Computed values

r2SCAN-D4 on a saddle from the learned potential OrbMol-v2 run on protolytic elimination of CH3OH from Si(OCH3)4 + HCl to form SiCl(OCH3)3 in the gas phase (remark: not checked against measurements; DFT didn't confirm this saddle) finished: saddle-point electronic energy on the singlet PES relative to the reactant asymptote = 50.9 kJ/mol
ωB97M-V on a saddle from the learned potential OrbMol-v2 run on protolytic elimination of HCl from MoH2Cl3 + H2 to form MoH3Cl2 in the gas phase (remark: not checked against measurements; DFT didn't confirm this saddle) finished: relative electronic energy of the doublet TS (separated reactants = 0) = 103.1 kJ/mol
PBE0-D3(BJ) on a saddle from the learned potential OrbMol-v2 run on the gas-phase ligand exchange Nb(CH3O)5 + Zn(C2H5)2 → Nb(C2H5)(CH3O)4 + Zn(C2H5)(CH3O) (remark: not checked against measurements; DFT didn't confirm this saddle) finished: saddle-point electronic energy on the singlet PES relative to the reactant asymptote = -42.5 kJ/mol
ωB97M-V on a saddle from the learned potential OrbMol-v2 run on gas-phase oxidative addition of Cl2 to MoCl4 to form MoCl6 (remark: not checked against measurements; DFT didn't confirm this saddle) finished: saddle-point electronic energy on the singlet PES relative to the reactant asymptote = 90.6 kJ/mol
PW6B95-D3(BJ) on a saddle from the learned potential OrbMol-v2 run on protolytic elimination of HCl from RuCl4 + HBr to form RuBrCl3 in the gas phase (remark: not checked against measurements; DFT didn't confirm this saddle; a ground state's spin is unsure) finished: saddle-point electronic energy on the singlet PES relative to the reactant asymptote = 40.8 kJ/mol
PW6B95-D3(BJ) on a saddle from the learned potential OrbMol-v2 run on gas-phase addition reaction of RuOF4 with SiH4 giving RuH(SiH3O)F4 (remark: not checked against measurements; DFT didn't confirm this saddle) finished: saddle-point electronic energy on the singlet PES relative to the reactant asymptote = 93.3 kJ/mol
ωB97M-V on a saddle from the learned potential OrbMol-v2 run on protolytic elimination of HF from WH2F4 + H2 to form WH3F3 in the gas phase (remark: not checked against measurements; DFT didn't confirm this saddle) finished: saddle-point electronic energy on the singlet PES relative to the reactant asymptote = 91.4 kJ/mol
ωB97M-V on a saddle from the learned potential OrbMol-v2 run on gas-phase silyl group transfer between ZrF4 and SiHCl3 producing Zr(SiCl3)F3 and HF (remark: not checked against measurements; DFT didn't confirm this saddle) finished: electronic energy of the transition state for step 2 of 2 on the singlet pathway relative to the separated reactants = 172.2 kJ/mol